Calculated properties

We ran r²SCAN+U on CaAcCr2O8 in I-4m2 and found that its formation energy from the elements is -2.60 eV atom⁻¹.